DFT results

Task: estimate the DFT-LDA result for the (110) surface of zinc-blende GaN (F-43m) (6.4 Å film) (remark: doubtful: it includes the strain energy of another functional's geometry).
Answer: γ_surf 2.1 J/m²

Task: estimate the GGA-PBEsol result for the (0 1 0) face of SnGeSb2Te5 (Cm, monoclinic) (t_film = 6.1 Å).
Answer: γ_surf 0.2 J/m²